{"compound": "C14 Laves phase TiFe2", "space_group": "P63/mmc", "method": "r²SCAN", "magnetic moment [Bohr magnetons per atom]": 1.1}
{"compound": "Sm2CrCo3Si4", "space_group": "P-4m2", "system": "(104) surface", "method": "r²SCAN", "surface energy [J/m^2]": 1.7}
{"compound": "La2PdAg2Bi4", "space_group": "P2_1/m, No. 11", "method": "r2SCAN+rVV10", "theoretical density [g cm⁻³]": 10.04, "energy relative to competing phases [meV/atom]": 14, "atomization energy per atom [eV/atom]": 3.94, "density of states at the Fermi level [per eV per atom]": 0.46}
{"compound": "LiInI4", "space_group": "P2_1/c, No. 14", "system": "(102) slab", "method": "r2SCAN+rVV10", "surface energy [J/m^2]": 0.2}
{"compound": "Pt2Au2IrO5", "space_group": "Pmn2_1, No. 31", "system": "no spin", "method": "r²SCAN", "E_f [eV/atom]": -0.5}
{"compound": "Fe2Ru2CuGa7", "space_group": "C2", "system": "(101) surface", "method": "r²SCAN", "surface energy [J/m^2]": 1.2}
{"compound": "Sc3Ga2", "space_group": "Immm, No. 71", "method": "r²SCAN", "largest atomic magnetic moment [μB]": 0.22, "μ0M [T]": 0.12, "magnitude of the spin polarisation P at the Fermi energy [%]": 43, "energy gain of the FM state over the most stable alternative spin configuration [meV per magnetic atom]": 10}
{"compound": "VPd2", "space_group": "C2/c, No. 15", "system": "(021) slab", "method": "r²SCAN", "surface energy [J/m^2]": 1.8}
{"compound": "Ir3Pt2P2", "space_group": "P4/nmm, No. 129", "method": "r2SCAN+rVV10", "volume per atom [Å³/atom]": 14}
{"compound": "Ca2VO4", "space_group": "Cmce", "system": "double counting: following, bands: r2scan, kelvin: 600", "method": "r2SCAN+DMFT at 600 K", "proportion of states on the magnetic ions at that gap's poorer edge [%]": 0.00}
{"compound": "LiCaCu3Os3O12", "space_group": "R-3", "method": "r2SCAN+U", "E_f [eV/atom]": -1.4}
{"compound": "Zn3CoTaN4", "space_group": "P2_1/c, No. 14", "method": "r²SCAN", "largest atomic magnetic moment [μB]": 1.62, "μ0M [T]": 0.00, "magnitude of the spin polarisation P at the Fermi energy [%]": 0.00}
{"compound": "Co3Bi", "space_group": "P21/c", "method": "r2SCAN+rVV10", "E_f [eV/atom]": 0.0}
{"compound": "NaMo2O4", "space_group": "C2/c, No. 15", "method": "r2SCAN+U", "computed Eg [eV]": 1.6}
{"compound": "W3O8", "space_group": "P-1, No. 2", "experiment": "W3O8 (monoclinic): formation enthalpy -2274 kJ/mol (298 K)", "method": "r2SCAN+U", "E_f [eV/atom]": -2.1}
{"compound": "Zr7C2", "space_group": "R3m, No. 160", "method": "r²SCAN", "volume per atom [Å³/atom]": 20}